Calculated properties

ScIr2In (Fm-3m) was studied in PBEsol, where its formation energy equals -0.63 eV/atom.
Within r2SCAN, monoclinic Ag2AlS2ScTe2 (C2) is found to have a formation energy of -0.84 eV/atom.
Within r2SCAN, orthorhombic O9Pb3RuTiZr (Amm2) is found to have a formation energy of -2.11 eV/atom.
PdCu15 (P-6m2) was studied in HSE06, where its formation energy equals -0.02 eV/atom.
Within PBEsol+D3, orthorhombic Cu2HgS2Se2Si (Fmm2) is found to have a formation energy of -0.35 eV/atom.
Within r2SCAN, tetragonal Cr2MgPd9 (I4/mmm) (remark: not the ground state) is found to have a formation energy of -0.25 eV/atom.
orthorhombic CuHfIr (Cmcm) was studied in OFR2, where its formation energy equals -0.66 eV/atom.
trigonal BNiTi (P-3m1) was studied in GAM, where its formation energy equals -0.48 eV/atom.
Within LDA, orthorhombic GaInN5Sc3 (Imm2) (remark: doubtful: it includes the strain energy of another functional's geometry) is found to have a formation energy of -1.63 eV/atom.
Within MACE-MPA-0 (machine-learned potential), tetragonal Ag4Au4Ge (I4/mmm) is found to have a formation energy of -0.01 eV/atom.
monoclinic HfSe4Zr (P2/m) was studied in r²SCAN+D3(BJ), where its formation energy equals -1.57 eV/atom.
Within vdW-DF-cx, rhombohedral Al2In3P5 (R-3m) (remark: doubtful: it includes the strain energy of another functional's geometry) is found to have a formation energy of -0.15 eV/atom.